Calculated properties

Ag2ZnSiSO3 (space group No. 7) by r²SCAN (remark: doubtful: the cell and its end members may not have kept one structure) -> excess enthalpy over a mechanical mixture of Pc Ag2ZnSiO4 and Pc Ag2ZnSiS4 -1.391 meV atom⁻¹
ordered W0.5Mo0.5Te2 (space group No. 31), two-dimensional (2D) nanosheet, 1 layer by LDA (remark: doubtful: it includes the strain energy of another functional's geometry) -> ΔEf -0.1 eV per atom
ZrSnTe(100) surface (space group No. 129), 8.2 Å film by PBE -> surface formation energy 0.8 J/m^2
Sn2SiGe3(11-20) surface (space group No. 156), 4.2 Å film, hydrogen-capped by PBEsol -> E_vac − E_CBM 3.2 eV
GaBSb2(11-20) surface (space group No. 160), 6.0 Å film by WC (remark: doubtful) -> DOS within ~0.2 eV of EF 0.108 states/eV per atom
ThRh2(10-10) surface (space group No. 194), 4.0 Å film by PBEsol -> calculated energy gap 0.0 eV
Mo4SeS3Te4, W_{Mo} defect (next to 2 S, 1 Se and 3 Te) in a sheet, 1 in 16 by LDA (remark: doubtful: it includes the strain energy of another functional's geometry) -> energy of substitution 0.5 eV
RhSi, (010) film, about 9 Å thick by PBE -> lattice parameter a 4.607 angstrom, cell length b 5.537 angstrom, mean distance to the closest neighbouring atom 2.389 angstrom, distance between the outermost atomic planes 7.513 angstrom
BeCdSn2P4 (space group I-4) by r²SCAN -> ΔEf -0.2 eV per atom
In2Ga2P3As (space group No. 8) by GFN1-xTB (tight binding) -> volume per atom 24 A^3/atom
NbWTe2S2, two-dimensional (2D) nanosheet by PBE (remark: doubtful: it includes the strain energy of another functional's geometry) -> alloy formation energy referenced to the corresponding NbWS4 and NbWTe4 sheets -4.352 meV atom⁻¹
HfPtSi2 (space group Pmc21) by MACE-MPA-0 (machine-learned potential) (remark: doubtful: it relaxed to a cell whose proportions differ from the given one's by over 8%) -> G_VRH 49.61 GPa, E_Hill 131.2 GPa, Poisson's ratio (Hill) 0.323, aggregate compressional wave velocity VP 4.189 km s⁻¹, polycrystalline transverse sound velocity 2.144 km s⁻¹, elastic-constant Debye temperature TD 280.7 K
SiSn (space group P63mc), (11-20) surface, 4.2 Å film, hydrogen-capped by PBEsol -> calculated minimum direct band gap 2.908 eV
BaPbS2 (space group R-3m), (11-20) surface, 4.3 Å film by PBE -> E_vac − E_CBM 1.6 eV
TaNb3N4 (space group P-6m2), (11-20) surface, 6.0 Å film by PBE -> vacuum work function 3.9 eV
Li2Mn3NbO8 (space group C2/m) by HSE06 (remark: doubtful) -> calculated maximum bandgap in the neighbourhood of the Fermi energy 1.881 eV
Cd2AlIn3O8 (space group No. 166) by PBE -> calculated energy gap 1.1 eV
IrCoAl2(110) surface (space group No. 225), 12.4 Å film by LDA -> vacuum work function 5.0 eV
2H-tin disulfide (space group No. 164), two-dimensional (2D) nanosheet, 1 layer by PBE0@PBE -> calculated minimum direct band gap 3.394 eV; vs experiment: bulk SnS2 (CdI2 type, P-3m1): smallest direct gap 2.88 eV (single crystal, forbidden direct transitions, optical absorption)
CdHg2Se3 (space group No. 156), Ag_{Hg} defect (site 1 of 2), 1 in 8 by PBEsol -> energy of substitution 0.7 eV
CdHgSTe(11-20) surface (space group No. 156), 6.7 Å film by PBE -> IP 5.6 eV
ilmenite-type LiTaO3 (space group R-3) by PBEsol -> calculated maximum bandgap in the neighbourhood of the Fermi energy 4.352 eV, calculated energy of the lowest unoccupied state relative to the highest occupied state 4.352 eV; vs experiment: LiTaO3 (R3c): band gap 4.7 eV
InGaO3 (space group No. 161), W_{In} defect, 1 in 8 by PBEsol -> lattice parameter a 5.274 angstrom, length of lattice vector c 13.82 angstrom, mean dopant-site bond length (CN = 6) 2.059 angstrom, relative change in volume per atom 0.644 %
NbSiC2 (space group No. 156) by LDA -> DOS within ~0.4 eV of EF 0.278 states/eV per atom